Simulation summary

Q: What does GGA-PBEsol give for rhombohedral LiNO₃ (space group R-3c) (uniaxially strained by +1% along [1-100])?
A: The electron effective mass m* is 3.83 m0.